Task: estimate the r2SCAN meta-GGA result for the Br_i defect in zirconium nitride in #225 (ground-state configuration, Br substitutes on the N sublattice and kicks the N atom out, 4 N + 6 Zr nearest neighbours, N atoms displaced from ideal positions).
Answer: d_min(Br-N) 2.38 Å, d_min(Br-Zr) 2.47 Å and off-center displacement of Br from the vacancy at the nearest ideal N site 0.35 Å